Computed values

At the SCAN level, CrFeCoPb in F-43m (remark: doubtful: the cells may be in different spin or electronic states, so their differences needn't come from the stated change) shows an electronic density of states near the Fermi level (within about 0.2 eV) of 1.133 states/eV per atom, a Fermi-surface average of vF of 2.671 10⁵ m/s, a spin polarization ratio near the Fermi energy of -16.67 % and a largest on-site spin moment of 2.806 Bohr magnetons. At the PET-OMat-S (machine-learned potential) level, Y2TiNbGe2 in P-4m2, tetragonal shows a compression modulus of 86 GPa. At the PET-MAD-S 1.6 (machine-learned potential) level, InGa3Sb4 in P-4m2, tetragonal (remark: without LO-TO splitting) shows a highest optical phonon frequency at Γ of 217 cm^-1. According to DFT-r2SCAN, Mg3InSc4Ni2 in Amm2, orthorhombic (remark: doubtful: the cell and its end members may not have kept one structure) has a mixing energy relative to Mg2Sc2Ni and In2Sc2Ni in the I4/mmm structure of -56.75 meV/atom. At the AM05 level, Ca3MnCuO5 in Imm2, orthorhombic shows a formation energy per atom of -2.26 eV atom⁻¹. At the DFT-HSE06 level, Li2O (dilithium oxide) in P42/mnm, tetragonal shows a formation energy per atom of -1.83 eV atom⁻¹. In experiments on Li2O (antifluorite, Fm-3m), the formation enthalpy is -598.73 kJ/mol (298 K). According to DFT-r2SCAN, HfTiSi2S8 in I-4m2, tetragonal (remark: without LO-TO splitting) has a highest optical phonon frequency at Γ of 603 cm^-1. At the DFT (LDA) level, YAgSe2 in P-3m1, trigonal (remark: without LO-TO splitting) shows a highest optical phonon frequency at Γ of 207 cm^-1. According to DFT-r2SCAN, BaMgS2O8 in R-3, rhombohedral has a lattice parameter a of 4.903 Å, a unit cell dimension c of 21.96 Å, a mass density of 3.854 g cm⁻³ and an avg. NN distance rNN of 1.645 Å. According to DFT-PBEsol, K2TeS3 (potassium trithiotellurite) in Cc, monoclinic (fixed Ag2TeS3 cell) has an avg. NN distance rNN of 2.518 Å and an average of the 4 shortest interatomic distances from the K site of 2.787 Å. At the HSE12s+SOC level, Ir2In2B in C2/m shows an electronic density of states near the Fermi level (within about 0.4 eV) of 0.276 states/eV per atom. According to DFT-HSE06, Pb4SSe2Te in R3m, rhombohedral (+3% (11-20) biaxial strain) (remark: without LO-TO splitting) has a highest optical phonon frequency at Γ of 201 cm^-1. According to TASK, AgSnGaF6 in P312, trigonal (-1% (11-20) biaxial strain) has a theoretical Eg (direct) of 4.085 eV. According to r²SCAN+SOC, LuAuOSe in Cmme, orthorhombic has a theoretical Eg (direct) of 0.539 eV. At the PET-MAD-S 1.6 (machine-learned potential) level, PbCdSe2 in R-3m shows a formation energy per atom of -0.67 eV atom⁻¹. According to DFT-HSE06, K2BaTa2O7 in I4/mmm, tetragonal has a theoretical Eg (direct) of 3.859 eV.